formula	symmetry	case	functional	remark	result
monoclinic CuIn2Sn2	C2/c, monoclinic	biaxially strained by +1% in the (100) plane	PBEsol	doubtful	energy relative to the unstrained cell 1.530 meV/atom
TiCoSi	P-62m	-2% uniaxial strain along [1-100]	PBE	-	density of states within about 0.2 eV of the Fermi level 0.711 states/eV per atom; energy relative to the unstrained cell 4.034 meV/atom; uniaxial stress, positive in tension -4.976 GPa
CdHg3Se2Te2	Pm	-2.4% biaxial strain in the (001) plane	Stillinger-Weber (force field)	-	volume 29.9 Å³/atom
RuMoN2	R-3m	-	PET-MAD-S 1.6 (machine-learned potential)	without LO-TO splitting	highest zone-center phonon 731 cm-1